Crystal, Space group, Case, Functional, Result
SrBiO2Br, Cmcm, -, HSEsol, "theoretical smallest direct band-gap energy Eg,dir 4.50 eV; ρ 6.64 g/cm3; signed distance to the hull of all other phases (positive above) -78 meV per atom"
CaVO2, Fd-3m, -, a test of r2SCAN's magnetic order (no splitting calculated), average altermagnetic spin splitting (HSE06) 0.000 eV
intermetallic ThRhIrZn, P4/nmm, -, r2SCAN meta-GGA, ρ 13.40 g/cm3; cohesive energy 5.56 eV atom⁻¹; electronic DOS g(EF) 0.459 per eV per atom
CCaN₂, P3₁21, -, HSE06 hybrid DFT, theoretical Eg 5.07 eV
B₂CoF₂O₃, Cm, -, r2SCAN+U, ρ 3.54 g/cm3; signed distance to the hull of all other phases (positive above) 9 meV per atom
thorium tin fluoride (ThSnF₆), P3, compare: mixture, RPBE, RPBE equilibrium volume 19.78 Å³/atom; ΔEf (RPBE) -3.290 eV atom⁻¹
cesium potassium thallium phosphide (Cs₂K₄TlP₃), P1, -, r2SCAN+rVV10, average volume per atom 35.1 Å³/atom
AgBr₅I₄, C2, -, r2SCAN+rVV10, ρ 4.98 g/cm3; signed distance to the hull of all other phases (positive above) 6 meV per atom
NaMn3O6, P21/m, -, r2SCAN+U, heat of formation -1.90 eV atom⁻¹
Li2Fe3OsO8, Cc, -, r2SCAN+U, largest altermagnetic band splitting 0.24 eV; average altermagnetic (AM) splitting of opposite-spin bands 0.068 eV; energy gain of the most stable altermagnetic configuration over the lowest non-altermagnetic one 4.2 meV per magnetic atom
VO(PO4), C2/m, -, HSE06 hybrid DFT, "theoretical smallest direct band-gap energy Eg,dir 3.64 eV"
potassium platinum indium sulfide (KPt₂InS₆), C2/m, -, r2SCAN meta-GGA, negative of the reaction energy for O₂ uptake 4.41 eV per molecule; O₂ uptake by weight in the first reaction step 3.5 %